Computed values

We ran PET-OMat-S+D3(BJ) (machine-learned potential) on diamond (carbon) (biaxial ε_∥ = -1.5%, (111) plane) and found that its E_strain is 10.14 meV/atom and its mean biaxial stress (tension positive) is -19.80 GPa.

We ran GFN1-xTB (tight binding) on SnSi3CGe3 (space group Cm) (+3% (001) biaxial strain, out-of-plane dimension fixed) and found that its E_strain is 21.75 meV/atom and its mean biaxial stress (tension positive) is 5.302 GPa.